1. bare W(100), one impact of a neutral 8 eV He atom, incident along the normal, on a line that passes 1.45 Å from W at the top and 1.35 Å from W 1.5 Å below the top, slab at 0 K, depths below the host's highest atom, negative above it: r²SCAN molecular dynamics (remark: one trajectory, not a mean) projectile kinetic energy Ek at time 0.7 fs 7.96 eV, projectile kinetic energy Ek at time 4 fs 7.85 eV, projectile kinetic energy Ek at time 7.3 fs 7.60 eV, projectile kinetic energy Ek at time 10.8 fs 7.00 eV, projectile kinetic energy Ek at time 14.5 fs 5.24 eV, projectile kinetic energy Ek at time 15.3 fs 4.80 eV